First-principles data

1. GaBAs2 (space group R3m, #160), +1.5% biaxial strain in the (0001) plane: PET-OMAD-S (machine-learned potential) V/N 18.4 Å3/atom
2. orthorhombic perovskite ScLaO3: MACE-MPA-0 (machine-learned potential) ΔE_f -3.69 eV/atom
3. AlIn3O6 (space group R32), R3 order with 38% unlike pairs: revTPSS calculated band gap E_g 1.82 eV
4. Co3NiRu (space group I4mm, #107): DFT-PBE ρλ figure of merit for basal-plane transport 5.986 10⁻¹⁶ Ω m², product of resistivity and electron mean free path along the c direction 9.119 10⁻¹⁶ Ω m²